Computed values

ωB97M-V//ωB97X-D3(BJ) predicts that the gas-phase dissociative electron attachment e⁻ + PtMe3(OH) → PtMe2(OH) + CH3⁻ (remark: not checked against measurements) has a thermochemical threshold energy at 0 K of 2.02 eV.
r2SCAN-D4//ωB97X-D3(BJ) gives the gas-phase dissociative electron attachment e⁻ + SnCl(NMe2)2 → SnCl(NMe2) + NMe2⁻ (remark: not checked against measurements) a thermochemical threshold energy at 0 K of 0.34 eV.
r2SCAN-D4//ωB97X-D3(BJ) predicts that the TaCl₃(O₂CH) + Cl⁺ + 2e⁻ channel in the electron ionization of gas-phase TaCl₄(O₂CH) (remark: not checked against measurements) has a thermochemical threshold energy at 0 K of 17.04 eV.
PBE0-D3(BJ)//ωB97X-D3(BJ) gives WFCl₂⁺ formation from gas-phase WFCl₃ (e⁻ + WFCl₃ → WFCl₂⁺ + Cl + 2e⁻) (remark: not checked against measurements; a ground state's spin is unsure) a thermochemical threshold energy at 0 K of 12.08 eV.
PBE0-D3(BJ)//ωB97X-D3(BJ) predicts that the gas-phase dissociative electron attachment e⁻ + Ti(vinyl)Cl3 → TiCl3 + C2H3⁻ (remark: not checked against measurements) has a thermochemical threshold energy at 0 K of 1.95 eV.
PBE0-D3(BJ)//ωB97X-D3(BJ) predicts that the gas-phase dissociative electron attachment e⁻ + TaMeCl2 → TaCl2 + CH3⁻ (remark: not checked against measurements; a ground state's spin is unsure) has a thermochemical threshold energy at 0 K of 3.08 eV.
CCSD(T)//ωB97X-D3(BJ) predicts that the electron-induced dipolar dissociation of gaseous LuF₃ into F⁻ and LuF₂⁺ (remark: not checked against measurements) has a thermochemical threshold energy at 0 K of 10.07 eV.
PBE0-D3(BJ)//ωB97X-D3(BJ) gives the gas-phase dissociative ionization e⁻ + Rh(CO)(NH3) → Rh(NH3)⁺ + CO + 2 e⁻ (remark: not checked against measurements) a thermochemical threshold energy at 0 K of 8.74 eV.
r2SCAN-D4//ωB97X-D3(BJ) gives the gas-phase dissociative electron attachment e⁻ + SeEtCl → SeCl⁻ + C2H5 (remark: not checked against measurements) a thermochemical threshold energy at 0 K of 0.05 eV.
B2GP-PLYP-D3(BJ)//ωB97X-D3(BJ) gives the Pd(PF₃)₂⁺ + PF₃ + 2e⁻ channel in electron ionization of gas-phase Pd(PF₃)₃ (remark: not checked against measurements) a thermochemical threshold energy at 0 K of 9.74 eV.
r2SCAN-D4//ωB97X-D3(BJ) predicts that Cl⁻ formation via the gas-phase ion-pair process SbCl + e → Cl⁻ + Sb⁺ + e (remark: not checked against measurements; an atom's spin-orbit lowering may be too small) has a thermochemical threshold energy at 0 K of 8.52 eV.
ωB97M-V//ωB97X-D3(BJ) gives the process e⁻ + Mo(C₆H₆)(CO)₂ → Mo(CO)₂⁻ + C₆H₆ (DEA, gas phase) (remark: not checked against measurements) a thermochemical threshold energy at 0 K of 1.87 eV.
PBE0-D3(BJ)//ωB97X-D3(BJ) predicts that the gas-phase dissociative ionization e⁻ + Al(EtCp)Me2 → AlMe2⁺ + EtCp + 2 e⁻ (remark: not checked against measurements) has a thermochemical threshold energy at 0 K of 9.46 eV.
ωB97M-V//ωB97X-D3(BJ) predicts that the Si₂H₃ + H⁺ + 2e⁻ channel in the electron ionization of gas-phase Si₂H₄ (parent molecule: disilene) (remark: not checked against measurements) has a thermochemical threshold energy at 0 K of 16.73 eV.
ωB97M-V//ωB97X-D3(BJ) gives the gas-phase dissociative ionization e⁻ + AlH2(nBu) → AlH2 + nBu⁺ (rearranged) + 2 e⁻ (remark: not checked against measurements) a thermochemical threshold energy at 0 K of 10.36 eV.
ωB97M-V//ωB97X-D3(BJ) predicts that the gas-phase dissociative electron attachment e⁻ + GaF3(thf) → GaF2(thf) + F⁻ (thf: tetrahydrofuran) (remark: not checked against measurements) has a thermochemical threshold energy at 0 K of 2.22 eV.